Holes in MoLu$_{2}$O$_{6}$ in C2/c, #15 was studied in HSE06 with spin–orbit coupling, where its peak relaxation-time-normalized power factor at 300 K equals 9.5 ×10¹⁰ W/(m K² s), its peak relaxation-time-normalized power factor at 600 K equals 13 ×10¹⁰ W/(m K² s) and its peak relaxation-time-normalized power factor at 900 K equals 15 ×10¹⁰ W/(m K² s).